| compound | space group | system | functional | energy relative to the unstrained cell [meV/atom] | uniaxial stress, positive in tension [GPa] |
|---|---|---|---|---|---|
| Al2 Ca1 O4 | P21/m | uniaxial strain ε = -1.2% along [100] | r²SCAN | 1.926 | -5.015 |